Computed values

Cs$_5$CuAs$_2$ (R$\bar{3}$m) was studied in r2SCAN+rVV10, where its density equals 4.84 g/cc and its atomisation energy per atom equals 2.24 eV/atom.